We ran r2SCAN+U on Pt2Mn2O7 in No. 227 (at 300 K) and found that its third- to second-order force ratio F3/F2 in percent at classical thermal displacements is 12, its Γ_4ph as a percentage of Γ_total for heat-carrying phonons is 6 and its coherences' conductivity κC as a percentage of total lattice thermal conductivity is 7. When BeIn2S4 in I-42m (at 300 K) is calculated with r2SCAN, the third- to second-order force ratio F3/F2 in percent at classical thermal displacements is 18, the Γ_4ph as a percentage of Γ_total for heat-carrying phonons is 8 and the coherences' conductivity κC as a percentage of total lattice thermal conductivity is 1. We ran r2SCAN on Cr4AlAgSe8 in No. 216 (at 600 K) and found that its third- to second-order force ratio F3/F2 in percent at classical thermal displacements is 24, its Γ_4ph as a percentage of Γ_total for heat-carrying phonons is 13 and its coherences' conductivity κC as a percentage of total lattice thermal conductivity is 8. When Ga2BaSiSe6 in No. 1 (at 600 K) is calculated with r2SCAN+rVV10, the third- to second-order force ratio F3/F2 in percent at classical thermal displacements is 24, the Γ_4ph as a percentage of Γ_total for heat-carrying phonons is 20 and the coherences' conductivity κC as a percentage of total lattice thermal conductivity is 29.